DFT results

Calculations on I6K2LaTl in R3, rhombohedral with PET-OMAD-S (machine-learned potential) yield a formation energy of -1.35 eV per atom.